Computed values

A C atom (bonded to 2 H and 2 C) of gaseous propionic acid (EtCOOH) (isolated molecular species) was studied in r2SCAN+rVV10, where its d_C-H equals 1.09 angstrom, its smallest bond length d(C–C) equals 1.50 angstrom and its largest bonded C–C distance equals 1.52 angstrom.
K/1H-MoTe₂ free-standing monolayer with one Te2 double vacancy, both Te atoms of a column removed (one K atom) was studied in r2SCAN+rVV10 (remark: this method missed its lab check; the highest hop lies on one face, not in the crossing), where its energy at the penetration transition state, referenced to the free atom equals 0.23 eV, its formation energy of the pass-through transition state, referenced to bulk K equals 1.15 eV and its energy of the penetration transition state referenced to the adatom on the pristine sheet equals 1.74 eV.